DFT results

r²SCAN predicts that rhombohedral Pd2AgSi4 (space group R-3m) has a cell volume per atom of 16.6 Å³ per atom.
r2SCAN+rVV10 gives trigonal Sc3Pt2 (space group P-3m1) an elastic shear modulus of 50 GPa and a Young's modulus E of 131 GPa.